DFT results

K2Ru(OH)6 [P-1]; r2SCAN; electron effective mass along [100] 3.9 m0; electron effective mass along an axis tilted 2 degrees from [01$\bar{1}$] 35 m0